First-principles data

An O atom (bonded to 3 Ga at 1.86 to 2.03 Å) in amorphous indium gallium oxide with an atomic In:Ga ratio of 1:5 (no defects, quench #6) was studied in HSE06 on r2SCAN geometries (remark: such values missed their lab check; a learned potential made the glass), where its C_Q(¹⁷O) equals 4.21 MHz.